Simulation summary

Calculations on gaseous Ru(O2CH)2⁺ (quartet, cation of: bis(formato)ruthenium) with ωB97X-D3(BJ) yield a zero-point energy of 1.310 eV.
Calculations on gaseous V(SiH3)Cl3⁺ (triplet, rearranged, cation of: trichloro(silyl)vanadium) with ωB97X-D3(BJ) yield a zero-point energy of 0.820 eV and a highest harmonic wavenumber of 2370 cm-1.
Calculations on gaseous Co(SiCl3)⁻ (quartet, anion of: (trichlorosilyl)cobalt) with ωB97X-D3(BJ) (remark: a ground state's spin is unsure) yield a zero-point energy of 0.138 eV, a lowest harmonic wavenumber of 67 cm-1 and a highest harmonic wavenumber of 472 cm-1.
Calculations on gaseous Ga(PH3)⁻ (triplet, anion of: (phosphine)gallium) with ωB97X-D3(BJ) yield a zero-point energy of 0.664 eV, a lowest harmonic wavenumber of 167 cm-1 and a highest harmonic wavenumber of 2318 cm-1.